Simulation summary

We ran DFT-HSE06 on RbKSn2O3 in R-3m and found that its calculated Eg (direct) is 1.69 eV and its calculated Eg (with SOC) is 1.59 eV.

We ran the study of doping limits (r²SCAN+rVV10, against HSE06's band edges) on RuOsTe4 in P2_12_12_1 and found that its n-type doping limit below the conduction band minimum is -0.25 eV and its p-type Fermi level limit above Ev is -0.48 eV.